{"formula": "amorphous SiO2 with 4.1 OH groups/nm²", "case": "C atom (in a molecule with no bond to the surface; bonded to 2 H and 2 C; C-C 1.48 to 1.52 Å) of intact adsorbed butanal, surface concentration Γ = 0.69 nm⁻²", "xc": "PBEsol ΔSCF on r²SCAN+rVV10 geometries", "remark": "not checked against measurements; one small patch, and a learned potential made the glass; the surface is metastable, as it has a lower form; at best metastable, as a reacted form is lower", "core-level C 1s binding-energy shift (relative to C bonded to 2 H and 2 C in gaseous butanal, 1.50 and 1.52 Å from its heavy neighbours) [eV]": -0.31}